DFT results

Formula & Space group & System & Functional & Remark & Result \\
\hline
In4Te3 & Pnnm & - & r2SCAN+rVV10 & - & bulk modulus 31 GPa \\
KNaGdNbO5 & P4/nmm & - & DFT (r2SCAN) & - & formation energy -2.90 eV per atom \\
rhombohedral AlPSi & R3m & plane: (0 1 2), donors: 5, acceptors: 5, bias: 0.3 & Kwant, on bands from HSE06 with spin-orbit coupling & or less, for an indirect gap, without phonons & tunnelling current at a reverse bias of 0.3 V -6 log₁₀ of A/cm²; peak forward tunnelling current -6 log₁₀ of A/cm² \\
hexagonal Al$_3$CTi$_5$ & P6$_3$/mcm & - & r2SCAN, from the optical spectrum & - & plasma energy of the free electrons 2.46 eV \\